Calculated properties

Within r2SCAN+rVV10, the (11-20) surface of CoPbO6At in P312 (5.2 Å film) (remark: doubtful: it includes the strain energy of another functional's geometry) is found to have a surface energy per unit area of 0.7 J/m^2.

Within LDA, the (110) face of AgCaSr in C2/m, #12 (d_slab = 12.1 Å) (remark: doubtful: it includes the strain energy of another functional's geometry) is found to have a surface energy per unit area of 0.9 J/m^2.

Within r2SCAN, the (101) face of PdSr2 in I4/mcm, #140 (d_slab = 5.1 Å) is found to have a surface energy per unit area of 0.5 J/m^2.

The (110) face of HfPbO3 in C2/m, #12 (d_slab = 7.5 Å) was studied in rev-vdW-DF2 (remark: doubtful: it includes the strain energy of another functional's geometry), where its surface energy per unit area equals 0.7 J/m^2.

Within r2SCAN, the (100) face of Pb2Pd in I4/mcm, #140 (d_slab = 17.2 Å) is found to have a surface energy per unit area of 0.5 J/m^2.

The (10-10) face of Ti2NbC3 in P-3m1, #164 (d_slab = 8.0 Å) was studied in rev-vdW-DF2 (remark: doubtful: it includes the strain energy of another functional's geometry), where its surface energy per unit area equals 4.0 J/m^2.

The (10-10) face of InMg5 in R32, #155 (d_slab = 7.9 Å) was studied in PBEsol, where its surface energy per unit area equals 0.8 J/m^2.

Within r2SCAN, the (11-20) face of BiKTe2 in R-3m, #166 (d_slab = 6.8 Å) is found to have a surface energy per unit area of 0.4 J/m^2.

The (110) surface of Rb2HgO2 in I4/mmm (5.8 Å film) was studied in r2SCAN, where its surface energy per unit area equals 0.2 J/m^2.

Within r2SCAN, the (10-10) face of Ni5Pd in P-3m1, #164 (d_slab = 4.4 Å) is found to have a surface energy per unit area of 2.2 J/m^2.

Within r2SCAN+SOC, the (11-20) face of NbZrHf2N4 in P-6m2, #187 (d_slab = 6.2 Å) (remark: doubtful: it includes the strain energy of another functional's geometry) is found to have a surface energy per unit area of 2.4 J/m^2.

The (001) face of ordered Mg0.5Zn0.5S in Pnma, #62 (d_slab = 13.7 Å) was studied in LDA (remark: doubtful: it includes the strain energy of another functional's geometry), where its surface energy per unit area equals 0.6 J/m^2.